SnTaS2 (P63/mmc) by r2SCAN meta-GGA => average Sn Bader charge 0.41 e, average Ta Bader charge 1.69 e, average S Bader charge -1.05 e
InGeTe3 (R-3, no. 148) by r²SCAN+rVV10 => average In Bader charge 0.89 e, average Ge Bader charge 0.33 e, average Te Bader charge -0.41 e
Ga3V4Ti2C3 (C2/c, no. 15) by r2SCAN meta-GGA => average Ti Bader charge 1.50 e, average V Bader charge 1.21 e, average Ga Bader charge -0.75 e, average C Bader charge -1.86 e
Zr2TiO6 (P42/mnm) by r2SCAN meta-GGA => average Zr Bader charge 2.70 e, average Ti Bader charge 2.40 e, average O Bader charge -1.30 e
SnPd5Ca6 (Immm, no. 71) by r2SCAN meta-GGA => average Ca Bader charge 1.33 e, average Pd Bader charge -1.35 e, average Sn Bader charge -1.23 e
CH3NH3SnBr3 (Pm, no. 6) by r²SCAN+rVV10 => average N Bader charge -1.11 e, average H Bader charge 0.28 e, average Sn Bader charge 1.17 e, average C Bader charge 0.25 e, average Br Bader charge -0.66 e
NbV3Cr4 (P4/mmm) by r2SCAN meta-GGA => average Nb Bader charge 0.19 e, average V Bader charge 0.47 e, average Cr Bader charge -0.40 e
Pd4Zr3Mg (I4/mmm, no. 139) by r2SCAN meta-GGA => average Mg Bader charge 1.57 e, average Zr Bader charge 1.52 e, average Pd Bader charge -1.53 e
CuTlNaCl6 (C2, no. 5) by r²SCAN+U+rVV10 => average Na Bader charge 0.89 e, average Tl Bader charge 1.40 e, average Cu Bader charge 1.05 e, average Cl Bader charge -0.56 e
V3Ta2Si4 (P21/c, no. 14) by r2SCAN meta-GGA => average Ta Bader charge 1.05 e, average V Bader charge 0.84 e, average Si Bader charge -1.15 e
Nb5PdAu4 (P4/mmm) by r2SCAN meta-GGA => average Nb Bader charge 0.98 e, average Pd Bader charge -0.94 e, average Au Bader charge -0.98 e
Rh2CaO4 (Fd-3m, no. 227) by r2SCAN meta-GGA => average Ca Bader charge 1.58 e, average Rh Bader charge 1.33 e, average O Bader charge -1.06 e
NpSr2Cs2O6 (C2/m, no. 12) by r²SCAN+U => average Cs Bader charge 0.83 e, average Sr Bader charge 1.59 e, average Np Bader charge 2.75 e, average O Bader charge -1.27 e
BiAl2Au5 (Immm, no. 71) by r2SCAN meta-GGA => average Au Bader charge -0.91 e, average Al Bader charge 1.99 e, average Bi Bader charge 0.57 e
Pd3Ni4V (I4/mmm, no. 139) by r2SCAN meta-GGA => average V Bader charge 1.20 e, average Ni Bader charge -0.02 e, average Pd Bader charge -0.37 e
Cu4PdSc (F-43m, no. 216) by r2SCAN meta-GGA => average Sc Bader charge 1.64 e, average Pd Bader charge -0.68 e, average Cu Bader charge -0.24 e
MnTa3P6O24 (P1, no. 1) by r²SCAN+U => average Mn Bader charge 2.04 e, average Ta Bader charge 3.18 e, average P Bader charge 3.92 e, average O Bader charge -1.46 e
YPd3Ge2 (C2/m) by r2SCAN meta-GGA => average Y Bader charge 1.80 e, average Pd Bader charge -0.56 e, average Ge Bader charge -0.05 e
Sr5Ca4Mg (P4/mmm) by r2SCAN meta-GGA => average Sr Bader charge 0.90 e, average Ca Bader charge -0.73 e, average Mg Bader charge -1.55 e
Pu2MnK3Se6 (C2/m, no. 12) by r²SCAN+rVV10 => average K Bader charge 0.79 e, average Mn Bader charge 1.22 e, average Pu Bader charge 1.79 e, average Se Bader charge -1.20 e
Sr2Ge2Bi (Cmmm) by r²SCAN+rVV10 => average Sr Bader charge 1.36 e, average Ge Bader charge -0.87 e, average Bi Bader charge -0.97 e
CoNiP (Pnma) by r2SCAN meta-GGA => average Co Bader charge 0.34 e, average Ni Bader charge 0.09 e, average P Bader charge -0.43 e
Ba2Zn(PO4)2 (C2/m) by r2SCAN meta-GGA => average Ba Bader charge 1.68 e, average Zn Bader charge 1.41 e, average P Bader charge 3.85 e, average O Bader charge -1.56 e
C5H10N2O2 (P21/c) by r²SCAN+rVV10 => average C Bader charge 0.62 e, average H Bader charge 0.22 e, average O Bader charge -1.27 e, average N Bader charge -1.36 e